Computed values

[hybrid DFT (HSE06)] Cs2RbAsF6 (Fm-3m): calculated band gap = 5.77 eV